{"formula": "beta-Ga2O3", "sg": "C2/m, no. 12", "case": "N(O)-Sn(Ga) associate, charge +1, spin 1/2, on the Ga site with 6 O at a mean 2.00 Å and the O site with 3 Ga at a mean 1.87 Å, about Cs symmetry, nucleus: O with 3 Ga at 1.82 to 1.95 Å, 2.93 Å from the atom with the most spin, mean of 2 alike", "xc": "r²SCAN on HSE06 geometries", "electric quadrupole interaction constant eQV_zz/h of O-17 [MHz]": 5.08, "net spin within the atom's Voronoi cell [electrons]": 0.013}
{"formula": "alpha-Al2O3", "case": "Si(Al)-Y(Al) associate, charge 0, spin 1/2, about C3 symmetry, nucleus: O with 2 Al at 1.77 to 1.79 Å and 1 Y at 2.17 Å, 2.35 Å from the atom with the most spin, mean of 3 alike", "xc": "r²SCAN on HSE06 geometries", "remark": "this charge is never the stable one", "electric quadrupole interaction constant eQV_zz/h of O-17 [MHz]": -3.04, "net spin within the atom's Voronoi cell [electrons]": 0.105}
{"formula": "rock-salt MgO", "case": "Sc(Mg)-H(i) associate, charge +1, spin 1/2, about C3v symmetry, nucleus: O with 1 H at 1.98 Å, 5 Mg at 2.08 to 2.23 Å and 1 Sc at 2.13 Å, 1.98 Å from the atom with the most spin, mean of 3 alike", "xc": "r²SCAN on HSE06 geometries", "remark": "this charge is never the stable one", "electric quadrupole interaction constant eQV_zz/h of O-17 [MHz]": 0.45, "net spin within the atom's Voronoi cell [electrons]": 0.098}
{"formula": "monoclinic ZrO2", "case": "Cl(O)-Ge(Zr) associate, charge 0, spin 1/2, on the O site with 3 Zr at a mean 2.09 Å, about C1 symmetry, nucleus: O with 1 Ge at 1.86 Å and 3 Zr at 2.15 to 2.29 Å, 1.86 Å from the atom with the most spin", "xc": "r²SCAN on HSE06 geometries", "remark": "this charge is never the stable one", "electric quadrupole interaction constant eQV_zz/h of O-17 [MHz]": -3.53, "net spin within the atom's Voronoi cell [electrons]": 0.056}
{"formula": "zircon-type ZrSiO4", "case": "N(O)-N(O) associate, charge +1, spin 1/2, about C1 symmetry, nucleus: O with 1 Si at 1.61 Å and 2 Zr at 2.15 to 2.31 Å, 2.83 Å from the atom with the most spin", "xc": "r²SCAN on HSE06 geometries", "remark": "a lower, rearranged state exists", "electric quadrupole interaction constant eQV_zz/h of O-17 [MHz]": -2.57, "net spin within the atom's Voronoi cell [electrons]": 0.018}
{"formula": "HfZrO4", "sg": "Pc", "case": "W on Hf's site next to interstitial O, polar orthorhombic phase, Hf and Zr in alternate (001) planes, charge -2, spin 1, about C1 symmetry, nucleus: O with 1 W at 2.01 Å, 1 Zr at 2.11 Å and 1 Hf at 2.15 Å, 2.01 Å from the atom with the most spin", "xc": "r²SCAN on HSE06 geometries", "electric quadrupole interaction constant eQV_zz/h of O-17 [MHz]": 2.94, "net spin within the atom's Voronoi cell [electrons]": 0.070}
{"formula": "monoclinic HfO2", "sg": "P2_1/c, no. 14", "case": "Bi(Hf) center, charge 0, spin 1/2, about C1 symmetry, nucleus: O with 3 Hf at 2.11 to 2.24 Å and 1 Bi at 2.33 Å, 2.33 Å from the atom with the most spin", "xc": "r²SCAN on HSE06 geometries", "remark": "this charge is never the stable one", "electric quadrupole interaction constant eQV_zz/h of O-17 [MHz]": -1.95, "net spin within the atom's Voronoi cell [electrons]": 0.066}
{"formula": "rutile GeO2", "case": "Ga(Ge)-Ga(Ge) associate, charge 0, spin 1, about Cs symmetry, nucleus: O with 3 Ge at 1.89 to 1.90 Å, 4.9 Å from the atom with the most spin, mean of 2 alike", "xc": "r²SCAN on HSE06 geometries", "electric quadrupole interaction constant eQV_zz/h of O-17 [MHz]": 7.11, "net spin within the atom's Voronoi cell [electrons]": 0.043}
{"formula": "hafnon (HfSiO4)", "case": "Hf-site vanadium, charge -2, spin 3/2, about C2v symmetry, nucleus: O with 1 Si at 1.59 Å and 1 Hf at 2.00 Å, 2.74 Å from the atom with the most spin, mean of 2 alike", "xc": "r²SCAN on HSE06 geometries", "electric quadrupole interaction constant eQV_zz/h of O-17 [MHz]": -3.47, "net spin within the atom's Voronoi cell [electrons]": 0.022}
{"formula": "hexagonal La2O3", "case": "Al(La)-O(i) associate, charge +1, spin 1/2, about C1 symmetry, nucleus: O with 1 O at 1.34 Å and 5 La at 2.69 to 3.00 Å, 1.34 Å from the atom with the most spin", "xc": "r²SCAN on HSE06 geometries", "electric quadrupole interaction constant eQV_zz/h of O-17 [MHz]": -15.2, "net spin within the atom's Voronoi cell [electrons]": 0.278}
{"formula": "rutile TiO2", "case": "F(O)-F(O) associate, charge 0, spin 1, about C2 symmetry, nucleus: O with 3 Ti at 1.87 to 2.03 Å, 2.03 Å from the atom with the most spin, mean of 2 alike", "xc": "r²SCAN on HSE06 geometries", "remark": "the sign means little, as η is near 1", "electric quadrupole interaction constant eQV_zz/h of O-17 [MHz]": 1.16}
{"formula": "C-type Y2O3", "case": "Ge(Y)-Ge(Y) associate, charge -1, spin 1/2, on the Y site with 6 O at a mean 2.28 Å and the Y site with 6 O at a mean 2.28 Å, about C1 symmetry, nucleus: O with 1 Ge at 1.87 Å and 3 Y at 2.36 to 2.45 Å, 1.87 Å from the atom with the most spin", "xc": "r²SCAN on HSE06 geometries", "remark": "this charge is never the stable one", "electric quadrupole interaction constant eQV_zz/h of O-17 [MHz]": -4.27, "net spin within the atom's Voronoi cell [electrons]": 0.106}